When the aqueous [Hf(C₆H₅O₇)(OH)₂(H₂O)₂]⁻ ion (capped octahedral, singlet, ligand bound by 1 alcohol O and 2 carboxyl O, protonated at carboxyl O; ligand, in any protonation state: citrate) is calculated with B3LYP-D4/C-PCM with 12 explicit outer waters, the mean bond length from Hf to the ligand's alcohol O is 2.089 Å, the average Hf–O bond distance for coordinated carboxy groups is 2.219 Å, the mean Hf–OH bond distance is 2.086 Å, the mean hafnium–oxygen distance for inner-sphere water ligands is 2.256 Å, the number of hydrogen bonds donated to outer-sphere water molecules is 4 and the number of hydrogen bonds accepted from outer-sphere water molecules is 9.
When aqueous [Hf(C4H3O6)(OH)2(H2O)]⁻ (octahedral, singlet, ligand bound by 1 alcohol O and 2 carboxyl O, protonated at alcohol O; ligand, in any protonation state: L-tartrate) is calculated with B3LYP-D4/C-PCM with 12 explicit outer waters, the mean bond length from Hf to the ligand's alcohol O is 2.062 Å, the average Hf–O bond distance for coordinated carboxy groups is 2.242 Å, the mean Hf–OH bond distance is 2.014 Å, the mean hafnium–oxygen distance for inner-sphere water ligands is 2.199 Å, the number of hydrogen bonds donated to outer-sphere water molecules is 4 and the number of hydrogen bonds accepted from outer-sphere water molecules is 8.